Simulation summary

When the (010) facet of titanium vanadium oxide (TiVO4) (space group Imm2, orthorhombic) (film thickness 9.4 Å) is calculated with hybrid DFT (HSE06), the maximum local spin moment is 0.932 Bohr magnetons.
When beta-CoH2O2 is calculated with hybrid DFT (HSE06) (remark: doubtful: the run may have ended in a false, metastable or unconverged electronic or spin state), the maximum local spin moment is 2.742 Bohr magnetons.
We ran hybrid DFT (HSE06) on the (11-20) intermetallic Ru2Co3Ni surface (space group P3m1, trigonal) (film thickness 7.8 Å) and found that its maximum local spin moment is 2.142 Bohr magnetons.
When barium vanadium oxide (Ba2V3O9) (space group P21, monoclinic) is calculated with SOGGA, the maximum local spin moment is 0.916 Bohr magnetons.
When substitutional In on the Sn site (In_{Sn}) in barium hafnium tin oxide (Ba3HfSn2O9) (space group P-3m1, trigonal) (1 in every 6 substituted) is calculated with vdW-DF-cx, the maximum local spin moment is 0.057 Bohr magnetons.
When a sheet of MgVI4 (space group P2/m) (2 layers) is calculated with DFT (r2SCAN), the maximum local spin moment is 2.559 Bohr magnetons.
When the (11-20) I6KMnSb surface (space group P312, trigonal) (film thickness 15.1 Å) is calculated with DFT-PBEsol (remark: doubtful: the result may have an error that comes from the set-up or the analysis), the maximum local spin moment is 4.444 Bohr magnetons.
When a 2D form of FeGeOSe (space group Pca21, orthorhombic) (2 monolayers) is calculated with DFT (r2SCAN) (remark: not the ground state; doubtful: the cells may differ in a second way, such as a distortion that only some of them made, so their differences needn't come from the stated change), the maximum local spin moment is 3.480 Bohr magnetons.
We ran DFT (r2SCAN) on manganese vanadium zirconium oxide (MnV2ZrO6) (space group R3, rhombohedral) and found that its maximum local spin moment is 4.259 Bohr magnetons.
When the (010) surface of La2MnNiO6 (space group P21/c) (10.8 Å film) is calculated with DFT (r2SCAN), the maximum local spin moment is 2.746 Bohr magnetons.
We ran DFT (r2SCAN) on substitutional Ge on the N site (Ge_{N}) (5-fold site) in CsH6Li2N3 (space group Cmcm, orthorhombic) (1 in every 12 substituted) (remark: doubtful: two programs disagree under PBEsol) and found that its maximum local spin moment is 0.337 Bohr magnetons.
When F2MnO8P2V (space group P-1, triclinic) is calculated with N12, the maximum local spin moment is 3.496 Bohr magnetons.
When a neutral Ir self-interstitial (Ir_{i}) in francium iridium fluoride (Fr3IrF6) (space group Fm-3m, cubic) (30 atoms per supercell) is calculated with RS-DDH (remark: doubtful: differences from other cells or methods may come from unequal k-meshes, smearings or other settings), the maximum local spin moment is 0.705 Bohr magnetons.
When Bi2Gd2O3S3 (space group Cm, monoclinic) is calculated with DFT-PBEsol, the maximum local spin moment is 6.770 Bohr magnetons.
We ran r2SCAN+rVV10 on a sheet of HMnCl3 and found that its maximum local spin moment is 4.544 Bohr magnetons.
When a neutral At vacancy (V_{At}) in francium astatide (space group Pm-3m, cubic) (32 atoms per supercell) is calculated with hybrid DFT (HSE06), the maximum local spin moment is 0.005 Bohr magnetons.
We ran r2SCAN+rVV10 on the (001) facet of rhenium chromium oxide (ReCr2O6) (space group P42/mnm, tetragonal) (film thickness 9.0 Å) and found that its maximum local spin moment is 2.556 Bohr magnetons.
We ran DFT (r2SCAN) on the (11-20) neodymium oxysulfide surface (space group P-3m1, trigonal) (film thickness 3.9 Å) and found that its maximum local spin moment is 2.842 Bohr magnetons.
We ran hybrid DFT (HSE06) on the (110) beta-nickel pyrophosphate surface (film thickness 5.0 Å) (remark: not the ground state) and found that its maximum local spin moment is 1.756 Bohr magnetons.
We ran DFT (r2SCAN) on cesium gadolinium zinc telluride (CsGdZnTe3) (space group Cmcm, orthorhombic) and found that its maximum local spin moment is 7.045 Bohr magnetons.
We ran LDA+U on FFeO3Se (space group P21/c, monoclinic) (remark: not the ground state) and found that its maximum local spin moment is 4.153 Bohr magnetons.
When the (110) facet of sodium cobalt fluoride (NaCoF3) (space group Cmcm, orthorhombic) (film thickness 8.5 Å) is calculated with hybrid DFT (HSE06), the maximum local spin moment is 2.729 Bohr magnetons.
We ran r2SCAN+rVV10 on ruthenium thallium fluoride (RuTlF6) (space group R-3, rhombohedral) and found that its maximum local spin moment is 1.817 Bohr magnetons.
When H2O5SeV (space group P-1, triclinic) is calculated with mTASK, the maximum local spin moment is 1.287 Bohr magnetons.